When a thin film exposing the (100) face of Nb1 Ni2 Pt6 (about 11 Å thick (on the ordered crystal's own axes), with Ir for the outermost Pt) is calculated with r2SCAN, the computed energy band gap is 0.0 eV.
When hexagonal Ga3 Mg3 Ni2 Pd1 (space group P-6) is calculated with r²SCAN-L, the computed energy band gap is 0.0 eV.
When a thin film exposing the (110) face of As1 Mn1 Mo1 (about 8 Å thick (on the ordered crystal's own axes), with Fe for the outermost Mn) is calculated with HSE06, the computed energy band gap is 0.0 eV.
We ran PBEsol on the tetragonal C1 Cd1 N2(110) surface (space group I-42d) (3.4 Å film) and found that its computed energy band gap is 2.5 eV.